First-principles data

| formula | space group | functional | mean Fermi velocity ⟨vF⟩ [10⁵ m/s] | c11 [GPa] | c12 [GPa] | c13 [GPa] | c33 [GPa] | c44 [GPa] |
|---|---|---|---|---|---|---|---|---|
| tetragonal Au2AgSb | P4/mmm, no. 123 | PBEsol | 9.494 | 113.5 | 123.3 | 55.77 | 202.3 | -1.89 |